crystal  symmetry  theory  computed band-gap energy [eV]
Ga2AlAs3  C2  HSEsol  1.92
Pd2AgHg  I4/mmm  DFT (PBEsol)  0.00